Calculated properties

SnHgAgCuS<sub>4</sub> [I-4], +1.5% biaxial strain in the (001) plane / r2SCAN (remark: without LO-TO splitting) / highest-frequency Γ mode without LO–TO splitting: 328 cm-1
Ta3Cr [P4/mmm], +1% biaxial strain in the (100) plane / PET-OMat-S (machine-learned potential) (remark: without LO-TO splitting) / highest-frequency Γ mode without LO–TO splitting: 246 cm-1
CoRuZrSc [P4mm], -1.2% biaxial strain in the (100) plane / PET-OMat-S (machine-learned potential) (remark: without LO-TO splitting) / highest-frequency Γ mode without LO–TO splitting: 307 cm-1
GaSc<sub>3</sub>N<sub>4</sub> [Cmmm] / r2SCAN (remark: without LO-TO splitting) / highest-frequency Γ mode without LO–TO splitting: 680 cm-1
InGa5AlP7 [R3m] / PBEsol (remark: without LO-TO splitting) / highest-frequency Γ mode without LO–TO splitting: 447 cm-1
Zn<sub>6</sub>SSe<sub>5</sub> [P3m1] / PBEsol (remark: without LO-TO splitting) / highest-frequency Γ mode without LO–TO splitting: 317 cm-1
IrRuGeSi [Cmmm] / PBEsol (remark: without LO-TO splitting) / highest-frequency Γ mode without LO–TO splitting: 421 cm-1
ZnCdMg<sub>2</sub>Te<sub>4</sub> [P-4m2], +3% biaxial strain in the (110) plane / r2SCAN (remark: without LO-TO splitting) / highest-frequency Γ mode without LO–TO splitting: 288 cm-1
InCu<sub>2</sub>CaS<sub>4</sub> [I-42m] / HSE06 (remark: without LO-TO splitting) / highest-frequency Γ mode without LO–TO splitting: 340 cm-1
PtV<sub>4</sub> [R-3m] / r2SCAN (remark: without LO-TO splitting) / highest-frequency Γ mode without LO–TO splitting: 316 cm-1
Ru<sub>5</sub>Ti [Cmmm] / HSE06 (remark: without LO-TO splitting) / highest-frequency Γ mode without LO–TO splitting: 257 cm-1
AlB2N2P [I-4m2], +1.5% uniaxial strain along [110] / r2SCAN (remark: without LO-TO splitting) / highest-frequency Γ mode without LO–TO splitting: 949 cm-1
InNaGeO<sub>4</sub> [I-4] / SevenNet-l3i5 (machine-learned potential) (remark: without LO-TO splitting) / highest-frequency Γ mode without LO–TO splitting: 743 cm-1
AcRbSe<sub>2</sub> [P6<sub>3</sub>/mmc], on the lattice of RbAcTe2 / r2SCAN (remark: without LO-TO splitting) / highest-frequency Γ mode without LO–TO splitting: 145 cm-1
Ga$_2$AlInAs$_3$Sb [Cm], +1% equibiaxial strain in (100) / r2SCAN (remark: without LO-TO splitting) / highest-frequency Γ mode without LO–TO splitting: 345 cm-1
Zr<sub>2</sub>HfS<sub>2</sub>Se<sub>4</sub> [P3m1] / rVV10 (remark: without LO-TO splitting) / highest-frequency Γ mode without LO–TO splitting: 303 cm-1
GaRhBr<sub>6</sub> [C2] / r²SCAN+D3(BJ) (remark: without LO-TO splitting) / highest-frequency Γ mode without LO–TO splitting: 264 cm-1
Al<sub>2</sub>CaP<sub>2</sub> [R-3m] / r2SCAN (remark: without LO-TO splitting) / highest-frequency Γ mode without LO–TO splitting: 452 cm-1
Zn<sub>2</sub>CdCaSe<sub>4</sub> [Pmm2] / PBEsol (remark: without LO-TO splitting) / highest-frequency Γ mode without LO–TO splitting: 269 cm-1
InLuOS [Cmme] / SevenNet-0 (machine-learned potential) (remark: without LO-TO splitting) / highest-frequency Γ mode without LO–TO splitting: 544 cm-1
H<sub>4</sub>PbNCl<sub>3</sub> [R3] / PBEsol (remark: without LO-TO splitting) / highest-frequency Γ mode without LO–TO splitting: 3291 cm-1
MgSc2SnO6 [R3], at 8 GPa / PBEsol (remark: without LO-TO splitting) / highest-frequency Γ mode without LO–TO splitting: 668 cm-1
AlInMn<sub>2</sub> [P4/mmm] / HSE06 (remark: doubtful; without LO-TO splitting) / highest-frequency Γ mode without LO–TO splitting: 245 cm-1
PdPtNi<sub>2</sub>V<sub>2</sub> [Pmm2], -0.5% biaxial strain in the (100) plane / PBEsol (remark: without LO-TO splitting) / highest-frequency Γ mode without LO–TO splitting: 279 cm-1
TaPd2 [I4/mmm] / PET-OMAD-S (machine-learned potential) (remark: without LO-TO splitting) / highest-frequency Γ mode without LO–TO splitting: 215 cm-1
RhTa<sub>5</sub> [P4/mmm], -1% biaxial strain in the (001) plane / PBEsol (remark: without LO-TO splitting) / highest-frequency Γ mode without LO–TO splitting: 190 cm-1
Nb<sub>2</sub>Pb<sub>2</sub>O<sub>7</sub> [Cmc2<sub>1</sub>] / r2SCAN (remark: without LO-TO splitting) / highest-frequency Γ mode without LO–TO splitting: 852 cm-1
GaCsC<sub>2</sub>S<sub>6</sub> [R-3] / PET-OMat-S (machine-learned potential) (remark: without LO-TO splitting) / highest-frequency Γ mode without LO–TO splitting: 856 cm-1
Fe<sub>4</sub>TiSc [F-43m] / r2SCAN (remark: doubtful; without LO-TO splitting) / highest-frequency Γ mode without LO–TO splitting: 365 cm-1
TlKRb<sub>2</sub>Br<sub>4</sub> [P2/m], on the lattice of Rb2KTlI4 / HSE06 (remark: without LO-TO splitting) / highest-frequency Γ mode without LO–TO splitting: 84 cm-1
Ca<sub>3</sub>Na<sub>3</sub>AsSb<sub>2</sub> [P-62m] / r2SCAN (remark: without LO-TO splitting) / highest-frequency Γ mode without LO–TO splitting: 230 cm-1
AuBiOTe [Cmme], at 1.5 GPa / HSE06 (remark: without LO-TO splitting) / highest-frequency Γ mode without LO–TO splitting: 384 cm-1